Calculated properties

a free-standing (011) slab of polar orthorhombic (Pca21) HfO$_{2}$ with 6 cation layers (P$_{s}$ along c, 1 × (OH⁻ on the + face, H⁺ on the − face) adsorbed per cell of area 37 Å²) was studied in r²SCAN on r²SCAN+rVV10 geometries (remark: not checked against measurements), where its surface energy per unit area (mean of both faces, relative to the crystal and free H2O at 0 K) equals 1.25 J/m², its E$_{rel}$ w.r.t. monoclinic P21/c bulk and H$_{2}$O(g) at 0 K equals 542.9 meV per cation, its parent bulk phase energy with the monoclinic (P21/c) bulk set to zero equals 61.7 meV per cation and its energy of reaction of the pristine film with H$_{2}$O, per charge pair formed on its faces (negative if exothermic) equals -3.320 eV.

a free-standing (110) slab of tetragonal (P42/nmc) ZrO$_{2}$ with 4 cation layers (indexing cell: 3.6 × 3.6 × 5.2 Å, adsorbates: none, symmetry: constrained) was studied in HSE06 on r²SCAN+rVV10 geometries (remark: not checked against measurements; keeps its phase only while its symmetry is held), where its surface energy per unit area (mean of both faces) equals 2.00 J/m², its energy difference E − E$_{m}$ (m: bulk monoclinic P21/c phase) equals 923.2 meV per cation and its magnitude of the vacuum-level step across the film equals 0.00 eV.

Within r²SCAN on r²SCAN+rVV10 geometries, a free-standing (111) film of 5 cation layers cut from monoclinic (P21/c) Hf0.5Zr0.5O2 (Hf and Zr in alternate planes, with 2 H2O taken up on each face per 49 Å² cell) (remark: the same calculation in r2SCAN+rVV10 missed its lab check) is found to have a surface energy per unit area (mean of both faces, relative to the crystal and free H2O at 0 K) of 0.36 J/m² and an E$_{ads}$ per H$_{2}$O on the clean slab (negative if exothermic) of -1.607 eV.